[PBE+D3(BJ)] antimony(III) oxide fluoride (Pna21): energy relative to the Pnma phase = 63.25 meV/atom
[PBEsol] CuCdScO3 (P3m1): V/N = 11.6 Å³ per atom
[r2SCAN] 2H-carborundum (P63mc): formation energy from the elements = -0.36 eV per atom [expt.: SiC (phase not stated): formation enthalpy -65.3 kJ/mol (298 K)]
[SevenNet-0 (machine-learned potential)] GaAl2AsSb2 (P3m1), -0.75% biaxial strain in the (0001) plane (remark: without LO-TO splitting): top zone-centre optical mode = 317 cm-1